Simulation summary

N12 run on SnInAu (F4̄3m) finished: atomic volume = 24.3 Å^3/atom
r²SCAN+rVV10 run on NiSr₃O₄ (R3̄c) finished: atomic volume = 15.2 Å^3/atom